First-principles data

With DFT-r2SCAN, we obtain for ZrPd₃Zn₂ (space group P-3m1, no. 164) a bulk modulus of 153 GPa.
Calculations on BaGeSe₂ (space group Pmc2₁, no. 26) with r2SCAN+rVV10 yield a bulk over shear modulus of 1.70, a longitudinal sound speed of 3.63 km/s, a transverse sound speed of 2.08 km/s, a mean sound speed of 2.31 km/s, a Debye temperature of 225 K and a minimum lattice thermal conductivity of 0.46 W/(m K).